First-principles data

methylated amorphous SiO2 as a model for SiOCH, with 2.8 Si–CH3 nm⁻² and 1.4 OH nm⁻², reaction O-H* + Ru(cymene)(chd) → O-Ru(chd)(cymene·H)* (Ru(cymene)(chd) = (1,3-cyclohexadiene)(p-cymene)ruthenium), 1.45 nm² supercell by HSE06-D3(BJ)//r2SCAN+rVV10 (remark: not checked against measurements; one patch of a glass that a learned potential made; the slab may have a lower form) → reaction energy (from the separated reactants to the adsorbed products) -0.14 eV
reaction Rh(CH2CHCHCH2)(Cp)* + O* → Rh(CH2CHCHCH2)* + cyclo[CH(O)CHCHCHCH]* on Rh(111) by optB88-vdW//rev-vdW-DF2 (remark: this method puts whole depositions too far uphill) → reaction energy (each species adsorbed separately) 0.38 eV
dissociation of adsorbed HCl into adsorbed Cl and H on the Ru/Si-terminated (110) surface of CsCl-type RuSi by rev-vdW-DF2 (remark: not checked against measurements) → reaction energy (each species adsorbed separately) -0.74 eV
*CH3NCH → *CH3NC + *H over Mo(321) by r2SCAN+rVV10//rev-vdW-DF2 (remark: not checked against measurements) → reaction energy (each species adsorbed separately) -0.47 eV
reaction Hacac* → acac* + H* on Si-terminated PtSi(011) (axes b < a < c), Hacac: acetylacetone (enol), acac: acetylacetonate by optB88-vdW//rev-vdW-DF2 (remark: not checked against measurements) → reaction energy (each species adsorbed separately) -0.63 eV
bare ruthenium(0001), reaction [CHO2]* + Hf(NMe2)4 → NMe2* + [CHO2]Hf(NMe2)3* (Hf(NMe2)4 = tetrakis(dimethylamido)hafnium) at a full inhibitor layer of HCOOH (bound by HCOOH → CHO2* + ½ H2; 7.6 per nm²), 1.57 nm² supercell by optB88-vdW//r2SCAN+rVV10 (remark: not checked against measurements; includes a rearrangement of the surface) → reaction energy (from the separated reactants to the adsorbed products) -0.53 eV
dissociation of adsorbed SiCl2I2 into SiClI2* and Cl* on Si-terminated C54 TiSi2(111) by rev-vdW-DF2 (remark: not checked against measurements) → reaction energy (each species adsorbed separately) -0.93 eV
bare TiN(100) surface, reaction aniline → C6H6N* + H* (by C-H scission, on the surface's metal atoms), 1.16 nm² supercell by optB88-vdW//r2SCAN+rVV10 (remark: not checked against measurements) → reaction energy (from the separated reactants to the adsorbed products, with the surface annealed) -0.39 eV
the reaction cyclo[CH(SiCl3)CHCHCHCH]* → cyclo[CH(SiCl2)CHCHCHCH]* + Cl* on Si-terminated tetragonal MoSi2(112) by rev-vdW-DF2 (remark: not checked against measurements; the surface itself rearranges) → reaction energy (each species adsorbed separately) -1.03 eV
amorphous SiOₓ with x = 1.5 (modelled as Si44O66), reaction Si-Si + HF → Si-F + H-Si of one molecule with one Si-Si bond, lowest found in a search over such bonds by r2SCAN+rVV10 (remark: this method missed its lab check on reaction energies; the glass is a bond-switching model) → reaction energy (from the free gas and the empty glass, negative if favourable) -1.96 eV
uncovered Si(100)-p(2×2) with buckled surface dimers, reaction HfCl3* → HfCl2* + Cl* (further dissociation; following HfCl4 → HfCl3* + Cl*; the grafted Hf is bonded to two Si of the surface), 1.18 nm² surface cell by r2SCAN+rVV10 (remark: not checked against measurements) → reaction energy -0.21 eV, reaction energy (to the product, at the best site found) -0.36 eV
amorphous Si3N4 with 4.3 NH2 and 4.3 NH per nm², reaction MoOF4 → MoOF3* + F*, 1.16 nm² cell by optB88-vdW//r2SCAN+rVV10 (remark: not checked against measurements; its edge-sharing tetrahedra may be unusually reactive; one patch of a glass that a learned potential made; other bonds change too; the slab has a lower form) → reaction energy (from the separated reactants to the adsorbed products) -2.04 eV
non-crystalline HfO2 with 6.7 surface OH per nm², reaction O-H* + MoO2Cl2 → O-MoO2Cl* + HCl (first ligand exchange), 1.19 nm² surface cell by HSE06-D3(BJ)//r2SCAN+rVV10 (remark: not checked against measurements; one patch of a glass that a learned potential made; other bonds change too) → reaction energy (from the separated reactants to the separated products) -0.74 eV, reaction energy (from the separated reactants to the adsorbed products, before desorption) -1.35 eV, desorption energy of the gaseous product 0.61 eV
splitting of CCHCO* into co-products CHC* and CO* on the (111) face of nickel by rev-vdW-DF2 (remark: not checked against measurements) → reaction energy (each species adsorbed separately) -0.96 eV
non-crystalline Al2O3 with 7.2 surface OH groups per square nanometer, reaction O-H* + MoCl5 → O-MoCl4* + HCl at a full inhibitor layer of 1-octanethiol (bound by OctSH + OH* → C8H17S* + H2O; 4.5 per nm²), 1.11 nm² supercell by optB88-vdW//r2SCAN+rVV10 (remark: not checked against measurements; one patch of a glass that a learned potential made; the separated products may be too high; the slab has a lower form) → reaction energy (from the separated reactants to the separated products) 0.61 eV
AlH* + * → Al* + H* on Ir(111), with * a surface site by RPBE//rev-vdW-DF2 (remark: this method puts whole depositions too far uphill) → reaction energy (each species adsorbed separately) 0.13 eV
Si2Cl6* dissociation into SiCl2SiCl3* and Cl* on Si-terminated CoSi2(111) with 2.7 preadsorbed Co atoms per nm², surface cell area 1.12 nm² by RPBE//rev-vdW-DF2 (remark: not checked against measurements; an adsorbate has partly split) → reaction energy (each species adsorbed separately) -1.30 eV
SiICH2CHCH2* → CH2CHCH2* + SiI* on Ni-terminated δ-Ni2Si(100) (b < a < c) by RPBE//rev-vdW-DF2 (remark: not checked against measurements; a bond is so stretched that an adsorbate may be little more than its pieces) → reaction energy (each species adsorbed separately) 0.16 eV
CH3CH2C* → CH3CHC* + H* on Si-terminated TiSi(210) (b < c < a) by RPBE//rev-vdW-DF2 (remark: not checked against measurements) → reaction energy (each species adsorbed separately) 0.34 eV
the reaction CH2CNCH2* → CH2CNCH* + H* on Al-terminated RuAl(100) by r2SCAN+rVV10//rev-vdW-DF2 (remark: not checked against measurements) → reaction energy (each species adsorbed separately) 1.20 eV
bare copper(111), reaction AlMe3 → C3H8Al* + H* (by C-H scission; AlMe3 = trimethylaluminium) at a full inhibitor layer of butanethiol (bound by BuSH → C4H9S* + ½ H2; 6.1 per nm²), less one molecule per cell,, 1.48 nm² supercell by rev-vdW-DF2//r2SCAN+rVV10 (remark: not checked against measurements) → reaction energy (from the separated reactants to the adsorbed products) -0.02 eV
amorphous hydrogenated silicon carbide (a-SiC:H) containing 42 at.% hydrogen (Si40C44H60 model), reaction Si-CH3 + HCl → Si-Cl + CH4 of one molecule with one Si-CH3 bond, at one 1.89 Å bond picked for a low product, with the attacked Si bonded to 4 C, and the leaving C to 3 H and 1 Si at angles of 104°, 109° and 122° to the bond by r2SCAN on r2SCAN+rVV10 geometries (remark: the same calculation in r2SCAN+rVV10 missed its lab check on reaction energies; the glass is a bond-switching model) → reaction energy (from the free gas and the empty glass, with the by-product removed to the gas, negative if favourable) -1.37 eV
H-terminated Si(001)-(2×1) except at the reaction site, reaction BH3(g) → BH2* + H* (dissociative adsorption; BH2 goes to the Ge atom and H to the Si atom) at the two atoms of one dimer (bare Si and bare Ge), 2.36 nm² surface cell by r2SCAN+rVV10 (remark: not checked against measurements; other bonds change too) → reaction energy (from the separated reactants to the product) -2.19 eV
reaction Ti(CH3CH(CH3)O)(CH3C(CH3)O)* → Ti(CH3CH(CH3)O)* + CH3C(CH3)O* on Al-terminated γ-TiAl(110) by optB88-vdW//rev-vdW-DF2 (remark: this method puts whole depositions too far uphill) → reaction energy (each species adsorbed separately) 0.59 eV